Calculated properties

Task: estimate the PBEsol+DMFT at 600 K with a fixed double counting, paramagnetic result for Ti₂MgSe₄ (space group Fd-3m, no. 227) (double counting: fixed, bands: pbesol, kelvin: 600).
Answer: Eg (DMFT, paramagnetic) 0.0 eV, ratio of the DMFT effective mass to the band mass 2.42, γ_DMFT per f.u. 71.1 mJ/(mol K²), largest long-time local moment (z component, paramagnetic DMFT) 0.83 Bohr magnetons and largest instantaneous local magnetic moment along one axis from DMFT 1.57 Bohr magnetons

In experiments on SiO2 (phase not stated), the band gap is 9.0 eV (indirect).
Task: estimate the HSE06 result for CHA-type silica.
Answer: theoretical VBM–CBM gap 7.55 eV